Task: estimate the r2SCAN result for a (01-13) slab of In8Te (space group P-3m1) (remark: on (01−13), next to In).
Answer: activation barrier Ea for dissociative adsorption of CO2(g) calculated with the r2SCAN functional 1.34 eV, Ea(CO2* dissociation, r2SCAN) 1.45 eV and energy of the CO2 dissociation transition state with the r2SCAN functional 1.34 eV

Q: What does r2SCAN give for a (100) slab of Ir3In6Te (space group Fmm2) (remark: on (100), C next to Ir, O to In)?
A: The activation barrier Ea for dissociative adsorption of CO2(g) calculated with the r2SCAN functional is 0.34 eV, the Ea(CO2* dissociation, r2SCAN) is 0.68 eV, the energy of the CO2 dissociation transition state with the r2SCAN functional is 0.34 eV and the energy of dissociatively adsorbed CO2 with adjacent fragments, using the r²SCAN functional is -0.84 eV.

Task: estimate the r2SCAN result for a (110) slab of Ni3Bi2S2 (space group I213) (remark: on the second side of (110), C next to Ni, O to Bi and Ni).
Answer: activation barrier Ea for dissociative adsorption of CO2(g) calculated with the r2SCAN functional 0.73 eV, Ea(CO2* dissociation, r2SCAN) 1.13 eV, energy of the CO2 dissociation transition state with the r2SCAN functional 0.73 eV and energy of dissociatively adsorbed CO2 with adjacent fragments, using the r²SCAN functional 0.20 eV